First-principles data

According to r²SCAN, PdAu₂Zn₃ (P4/mmm) has a reflectance at 450 nm of 48 %, a reflectance at 550 nm of 76 %, a reflectance at 633 nm of 91 % and a reflectance at 650 nm of 92 %.
At the r²SCAN level, Cr2AlC (R3m) shows a reflectance at 450 nm of 44 %, a reflectance at 550 nm of 47 %, a reflectance at 633 nm of 48 % and a reflectance at 650 nm of 49 %.
At the r²SCAN level, cubic perovskite SrTaO₃ (Pm-3m) shows a reflectance at 450 nm of 5 %, a reflectance at 550 nm of 24 %, a reflectance at 633 nm of 75 % and a reflectance at 650 nm of 83 %.
According to r²SCAN, BaNiZn (Pnma) has a reflectance at 450 nm of 47 %, a reflectance at 550 nm of 50 %, a reflectance at 633 nm of 54 % and a reflectance at 650 nm of 54 %.
At the r²SCAN level, YCu₃Zn (I4mm) shows a reflectance at 450 nm of 48 %, a reflectance at 550 nm of 68 %, a reflectance at 633 nm of 77 % and a reflectance at 650 nm of 78 %.
At the r²SCAN level, LaNiIrGa2 (P4/nmm) shows a reflectance at 450 nm of 52 %, a reflectance at 550 nm of 59 %, a reflectance at 633 nm of 53 % and a reflectance at 650 nm of 51 %.
At the r²SCAN level, BaCu2Au9 (I41/amd) shows a reflectance at 450 nm of 46 %, a reflectance at 550 nm of 58 %, a reflectance at 633 nm of 71 % and a reflectance at 650 nm of 74 %.
At the r²SCAN level, Zr₄SiTe₂ (I4/mcm) shows a reflectance at 450 nm of 40 %, a reflectance at 550 nm of 45 %, a reflectance at 633 nm of 51 % and a reflectance at 650 nm of 52 %.